First-principles data

W₂Mo [Fmmm], -3% strain applied along the [100] axis
functional: PET-OMat-S (machine-learned potential)
E(ε) − E(0): 17.95 meV/atom
applied uniaxial stress (σ > 0 for tension): -11.95 GPa

monoclinic InGaO₃, under biaxial strain of +0.8% in the (001) plane
functional: PET-OMAD-S (machine-learned potential)
E(ε) − E(0): 1.350 meV/atom
mean in-plane stress (negative in compression): 2.012 GPa

fcc copper, under biaxial strain of -0.8% in the (001) plane
functional: CHGNet 0.3.0 (machine-learned potential)
E(ε) − E(0): 0.297 meV/atom
mean in-plane stress (negative in compression): -0.544 GPa

Ba₂ZrSnO₆ [P4/mmm], under biaxial strain of -1.2% in the (110) plane
functional: DFT (PBEsol)
E(ε) − E(0): 4.800 meV/atom
mean in-plane stress (negative in compression): -4.297 GPa